First-principles data

formula  symmetry  case  theory  result
Mg2Ir5GaB2(100) surface  P4/mbm, No. 127  outermost layer Ir, subsurface Mg  r2SCAN  Δz of surface Ir (positive away from the slab center) -0.16 angstrom
BaLa2MnS5(101) surface  I4/mcm, No. 140  outermost layer half a plane of S, subsurface S and La  r2SCAN  Δz of surface S (positive away from the slab center) -0.02 angstrom
Y4ZrN5  I4/m  (110) surface, ending in Y over N  r2SCAN  Δz of surface Y (positive away from the slab center) -0.11 angstrom
GdBiO3(010) surface  Cm, No. 8  outermost layer Gd, subsurface 2 O  r2SCAN  Δz of surface Gd (positive away from the slab center) -0.24 angstrom